formula; space group; system; experiment; theory; remark; surface energy [J/m2]
β-NaFeO2-type MgSiN2 (010) surface; -; 13.0 Å film; -; PET-MAD-S 1.6+D3(BJ) (machine-learned potential); -; 2.38
SrScSi4; I-4m2; (100) surface, 8.4 Å film; -; r²SCAN+rVV10; doubtful: it includes the strain energy of another functional's geometry; 0.90
Ga1 In1 N2 (010) surface; Cm, no. 8; 8.4 Å film; -; PBEsol; -; 1.52
Ge1 Ni2 Si1 (010) surface; Pmc2_1, no. 26; 5.6 Å film; -; PBE; doubtful: it includes the strain energy of another functional's geometry; 1.91
Ca2N; R-3m; (11-20) surface, 7.1 Å film; -; PBEsol; -; 0.84
Bi2 Ni1 Pd1 (10-10) surface; P-3m1, no. 164; 7.4 Å film; -; PET-OMat-S (machine-learned potential); -; 0.65
As1 Cr1 (010) surface; Pnma, no. 62; 3.6 Å film; -; r2SCAN; doubtful: it includes the strain energy of another functional's geometry; 0.72
C2 Ge1 Si3 (100) surface; I-4m2, no. 119; 9.8 Å film; -; LDA; doubtful: it includes the strain energy of another functional's geometry; 1.30
Mg1 N4 Sr4 Zn1 (100) surface; Cmmm, no. 65; 5.4 Å film; -; LDA; doubtful: it includes the strain energy of another functional's geometry; 0.73
Ga1 P1 Ru2 (001) surface; P2_1, no. 4; 9.7 Å film; -; PBEsol; doubtful: it includes the strain energy of another functional's geometry; 1.97
K2 O2 Pd1 (010) surface; Immm, no. 71; 7.9 Å film; -; r2SCAN; doubtful: it includes the strain energy of another functional's geometry; 0.67
Cl1 F1 Li2 (11-20) surface; P3m1, no. 156; 10.7 Å film; -; PBE; -; -0.04
cubic K3Sb (110) surface; -; 11.9 Å film; -; PBEsol; -; 0.25
Cr1 N1 (11-20) surface; P-6m2, no. 187; 6.6 Å film; -; PBEsol; doubtful; 3.04
monoclinic HfO2; P21/c; (010) surface, 10.4 Å film; -; SevenNet-0 (machine-learned potential); -; 2.30
Na3In2CoO6; C2/m; (010) surface, 14.1 Å film; -; LDA; doubtful: it includes the strain energy of another functional's geometry; 1.49
Nb1 P1 Zr1 (001) surface; Pnma, no. 62; 16.5 Å film; -; PBEsol; -; 2.28
C1 Li2 Sr2 Te1 (100) surface; Pmn2_1, no. 31; 6.2 Å film; -; PBEsol; -; 0.30
α-cristobalite SiO2 (100) surface; P4_12_12, no. 92; 10.2 Å film; SiO2 (amorphous): mean surface energy 0.26 J/m² (296 K, total surface energy, anhydrous, heat of solution); non-SCC DFTB (tight binding); -; 1.10
B1 C1 Mg1 (11-20) surface; P-6m2, no. 187; 7.1 Å film; -; PBE; doubtful: it includes the strain energy of another functional's geometry; 1.44
Fe2 Se1 Te1 (11-20) surface; P-6m2, no. 187; 7.8 Å film; -; PW91; doubtful: it includes the strain energy of another functional's geometry; 0.33
Ni1 Pt1 Si2 (010) surface; Pmc2_1, no. 26; 5.9 Å film; -; PBEsol; doubtful: it includes the strain energy of another functional's geometry; 2.28
rutile VO2 (100) surface; P4_2/mnm, no. 136; 13.7 Å film; -; vdW-DF-cx; doubtful: it includes the strain energy of another functional's geometry; 0.97
Ge1 Si1 W1 (010) surface; Cmcm, no. 63; 12.1 Å film; -; PBE; -; 1.81